First-principles data

| crystal | symmetry | theory | absorption of a small sphere in water (400 to 700 nm) [μm²/μm³] | absorption of a small sphere in water (700 to 1350 nm) [μm²/μm³] |
|---|---|---|---|---|
| Y-Pd-Al compound YPd5Al7 | Imm2 | r2SCAN | 19 | 4.7 |
| Mg-Rh-In compound MgRh6In5 | Cmmm | r2SCAN | 19 | 6.5 |
| Sr-Cu-Au compound Sr2Cu2Au | C2/m | r2SCAN | 31 | 7.7 |
| Ca-Mg-Au compound CaMg2Au8 | C2/m | r2SCAN | 23 | 3.2 |
| ZrPdCuAl | P63mc | r2SCAN | 11 | 8.0 |
| Pt-Cu-Ga compound Pt8CuGa2 | C2/m | r2SCAN | 16 | 3.4 |
| Nb-Pt-Cu compound NbPt6Cu5 | Cmmm | r2SCAN | 11 | 3.9 |
| TiMnC | P-62m | r2SCAN | 6.8 | 2.6 |
| Ti-Rh-Pd compound Ti4RhPd | Cmmm | r2SCAN | 14 | 4.1 |
| Ti-Mo compound TiMo2 | I4/mmm | r2SCAN | 9.6 | 3.7 |
| Hf-Rh-Ga compound HfRh5Ga4 | P4/mmm | r2SCAN | 15 | 5.4 |
| CeRh3B | Pm-3m | r2SCAN | 7.7 | 2.8 |
| Y2Pd4GeSi3 | P-4m2 | r2SCAN | 25 | 6.3 |
| Sr-Mg-Ag compound SrMg10Ag2 | Fmmm | r2SCAN | 13 | 2.6 |
| Pd6Ba2GeTe | C2/m | r2SCAN | 19 | 6.9 |
| scandium zirconium boride (Sc2ZrB6) | P6/mmm | r2SCAN | 11 | 14 |